DFT results

compound; symmetry; method; result
tetragonal CaCuGe3; I4mm, no. 107; r²SCAN; atomic volume 19.0 A^3/atom
tetragonal CaTiIr2Ge; I-4m2, no. 119; r²SCAN; "reflectance at 450 nm 53 %; reflectance at 550 nm 48 %; reflectance at 633 nm 41 %; reflectance at 650 nm 39 %"
monoclinic NiPtZn; C2/m, no. 12; r²SCAN; "ρλ product along the least favorable axis 12.9 ×10⁻¹⁶ Ω m²; current spin polarization 58 %"
orthorhombic Ba5In2As6; Pbam, no. 55; r²SCAN+rVV10; calculated minimum direct band gap 0.25 eV